Simulation summary

DD-PBE0 on HSE06 geometries gives a H<sub>i</sub>-H<sub>i</sub> pair in monoclinic zirconium oxide (charge -1, spin 1/2, about C1 symmetry, nucleus: Zr with 7 O at 2.04 to 2.31 Å, 4.01 Å from the atom with the most spin) (remark: not checked against measurements; this charge is never the stable one) a ⁹¹Zr nuclear quadrupole coupling constant (NQCC) of -27.1 MHz.